Computed values

We ran r²SCAN+rVV10 on Ba₂La₃Se₆ (space group C2/m, No. 12) and found that its unscreened plasma energy of the conduction electrons is 2.22 eV, its minimum unscreened plasma energy over polarizations is 2.15 eV, its lowest plasmon energy is 0.94 eV, its energy width of the transparent range above the plasmon is 0.77 eV, its solar absorptance αs (opaque) is 79 % and its daylight transmittance of a 10 nm film is 91 %.